DFT results

tetragonal Nb2Cr2CN (No. 99) was studied in PET-OMat-S (machine-learned potential), where its atomic volume equals 11.6 A^3/atom. cotunnite-type CaH2 was studied in HSE06@PBE, where its calculated largest energy gap near the Fermi level equals 4.251 eV and its calculated E_LUMO − E_HOMO equals 4.251 eV. The (110) facet of tetragonal Ti4CN3 (No. 123) (4.3 Å thin film) was studied in GGA-PBE, where its work function φ equals 2.87 eV. triclinic B11SiAs2 (No. 1) (large pair separation) was studied in GGA-PBEsol (remark: doubtful: the reference from which the result counts may be unsound), where its pair association energy (negative favors association) equals 1.178 eV. Within r2SCAN meta-GGA, the (11-20) facet of trigonal MgZnSSe (No. 156) (10.1 Å thin film) is found to have a calculated E_gap of 3.08 eV. Within r2SCAN meta-GGA, the (010) surface of monoclinic NaOH (P21/m) (8.4 Å film) is found to have an ionisation energy of 4.46 eV. Within GGA-PBEsol, monoclinic InGa2Al2As5 (No. 8) is found to have an a of 7.059 Å, a cell parameter along the b axis of 4.077 Å and a c lattice constant of 16.82 Å. triclinic In2GaSe3 (No. 1) was studied in r2SCAN+D3(BJ), where its atomic volume equals 27.8 A^3/atom. Within rev-vdW-DF2, C substituting for P (site 1 of 2) in BP (P3m1) (1 in 18) is found to have a substitution energy of 1.43 eV. The (100) facet of monoclinic Ta2WMo2 (No. 12) (6.5 Å thin film) was studied in GGA-PBE, where its surface formation energy equals 3.08 J m-2. The (001) facet of cubic SnS2 (No. 227) (5.3 Å thin film) was studied in PBE0@PBE, where its calculated E_gap equals 2.83 eV. In experiments on bulk SnS2 (CdI2 type, berndtite, P-3m1), the band gap is 2.2 eV. Within GGA-PBEsol, the (11-20) surface of CsInO2 (P63/mmc) (6.8 Å film) is found to have a mean nearest-neighbor separation of 2.276 Å, a slab thickness d between the centres of the outermost atoms of 6.982 Å and a minimum interatomic distance of 2.065 Å. Si substituting for Al (site 2 of 2) in Al2B3N5 (R3m) (1 in 8) was studied in r2SCAN meta-GGA (remark: doubtful: the moment doesn't fit the electron count, so bands are partly filled on this k-mesh), where its net spin magnetic moment per cell equals 0.624 μ_B and its highest spin magnetic moment among all atomic sites equals 0.015 μ_B. A neutral In interstitial in CuIn2O4 (Fd-3m) (28-atom cell, from the pure elements) was studied in DFT-LDA (remark: doubtful: it includes the strain energy of another functional's geometry), where its formation energy equals -3.13 eV. Cl substituting for S (next to 3 Hg and 1 Zn) in MgHgZn2S4 (P3m1) (1 in 16) was studied in SevenNet-0 (machine-learned potential), where its substitution energy equals -0.65 eV. Within r2SCAN meta-GGA, the V_Cr^{0} defect (site 2 of 4) in rhombohedral ordered Cr2S1.5Se1.5 (No. 146) (supercell size: 30 atoms) is found to have a mean outward relaxation of the nearest neighbours around the defect of -0.003 Å and a maximum host-atom displacement of 0.188 Å. Within GGA-PBE, a (11-20) thin film of Si3C (≈8 Å thick, Si → Sn substitution at the outermost Si sites) is found to have a calculated E_gap of 0.00 eV. The (001) surface of Th2S3-type Ti2O3 (Pnma) (16.4 Å film) was studied in GGA-PBE, where its mean nearest-neighbor separation equals 2.013 Å, its slab thickness d between the centres of the outermost atoms equals 15.51 Å and its minimum interatomic distance equals 1.858 Å. Within GGA-PBE, the V_Ag^{0} defect (site 2 of 3) in monoclinic Ag3Cu5O4 (No. 10) (supercell size: 24 atoms) (remark: doubtful) is found to have a net spin magnetic moment per cell of 0.336 μ_B and a highest spin magnetic moment among all atomic sites of 0.027 μ_B. LaCo2Ni2Zn (Ama2) was studied in PET-OMat-S (machine-learned potential), where its formation enthalpy equals -0.18 eV atom⁻¹. Within GGA-PBEsol, N substituting for O (next to 1 Mo) in WMoO6 (P4/n) (4.17% N) is found to have a net spin magnetic moment per cell of 1 μ_B and a highest spin magnetic moment among all atomic sites of 0.308 μ_B. monoclinic ordered CdAs0.5P1.5 (No. 5) was studied in HSE06 hybrid DFT, where its calculated largest energy gap near the Fermi level equals 1.434 eV and its calculated E_LUMO − E_HOMO equals 1.434 eV. tetragonal Tc2Al (No. 139) was studied in r2SCAN meta-GGA, where its electronic DOS in a window of about ±0.4 eV centered on the Fermi energy equals 0.469 states/eV per atom. Within GGA-PBEsol, the O_F defect (10-fold site) in rhombohedral NaYF4 (No. 166) (25% O doping) is found to have a net spin magnetic moment per cell of 1 μ_B and a highest spin magnetic moment among all atomic sites of 0.775 μ_B.